Calculated properties

Formula, System, Functional, Remark, Energy measured from the phase-separated perovskites 0.5 SrTiO₃ + 0.5 SrSnO₃ [meV per formula unit]
(111) superlattice composed of the perovskites SrTiO₃ and SrSnO₃, "1 and 1 cation planes in turn, stress-free", PBEsol, not checked against measurements, 43.0
perovskite cell of 8 SrTiO₃ units with 4 of its titanium atoms replaced by tin, "one quasi-random cell, stress-free", r²SCAN+rVV10, not checked against measurements, 40.7